Computed values

formula; space group; system; functional; remark; surface energy [J/m²]
Nb2W2Mo; Fmm2; (110) surface, 6.5 Å film; HSE06; doubtful: it includes the strain energy of another functional's geometry; 3.4
HgZn2S3(11-20) slab; #156; 7.8 Å thick; r2SCAN+SOC; doubtful: it includes the strain energy of another functional's geometry; 0.4
CsCl-type ScAg(110) slab; -; 12.0 Å thick; LDA; doubtful: it includes the strain energy of another functional's geometry; 1.5
La2Ir(10-10) slab; #164; 3.6 Å thick; PBEsol; -; 1.1